Within r²SCAN, an O atom (bonded to 2 In, 1 Ga and 1 Zn; 2.98 Å from the defect) at an O vacancy holding two H (charge 0; as two H on metals; the missing O was bonded to 1 In and 2 Ga; nearest metals Ga at 1.6 Å, In at 2.2 Å, Ga at 2.5 Å, Zn at 2.9 Å and Ga at 3.6 Å) in InGaZnO₄ in a low-density amorphous state at 5.53 g/cm³ (remark: such values missed their lab check; a learned potential made the glass) is found to have a quadrupole coupling C_Q of ¹⁷O of 3.13 MHz and a field-gradient asymmetry η of 0.68. Within RPBE-D3//r2SCAN+rVV10, MoO₂Cl₂-adsorbed hydroxylated m-HfO₂ (001) surface, 7.6 bridging OH groups/nm² (molecular adsorption, coverage 0.95 nm⁻²) (remark: not checked against measurements) is found to have an adsorption energy (negative if bound) of -1.43 eV. Within HSE06 ΔSCF on r2SCAN geometries, a vacant beryllium site (Va(Be)) in α-beryllium oxide (charge -2, atom: Be with 4 O at 1.55 to 1.69 Å, 2.6 Å from the defect) (remark: such values missed their lab check, which had only other elements) is found to have a core-level Be 1s binding-energy shift (relative to the perfect crystal) of -1.60 eV. A Cl atom (bonded to Si, and to Si of the surface; Cl-Si 2.20 Å, Cl-surface Si 2.26 Å; one of 2 alike) of intact adsorbed SiCl4 on β-Si₃N₄ (0001) surface without adsorbates (adsorbed at an areal density of 0.67/nm²) was studied in PBEsol ΔSCF on r2SCAN+rVV10 geometries (remark: not checked against measurements; the surface is metastable, as it has a lower form; at best metastable, as a reacted form is lower), where its core-level Cl 2p3/2 binding-energy shift (relative to Cl bonded to Si in gaseous SiCl4) equals -0.15 eV.